| formula | space group | theory | hole effective mass mh* harmonically averaged over directions [m0] |
|---|---|---|---|
| InGaAl3Sb5 | Imm2 | LDA | 0.096 |